Simulation summary

Q: What does hybrid DFT (HSE06) give for V_O near the a-La2O3/a-SiO2 interface (d = 6.0 Å from interface 1 into a-SiO2, local coordination 2 × Si) (remark: one site in one model; this method missed its lab check)?
A: The defect level (+2/0) above EV of a-La2O3 is 0.30 eV, the trap depth below the conduction band of amorphous La2O3, +2/0 transition is 4.42 eV, the defect level (+2/0) above EV of a-SiO2 is 2.30 eV and the trap depth below the conduction band of amorphous SiO2, +2/0 transition is 5.18 eV.